DFT results

LaPdAg₂In₄ (space group R-3m) | HSE06 (remark: doubtful: it includes the strain energy of another functional's geometry) | ΔH_f -0.42 eV per atom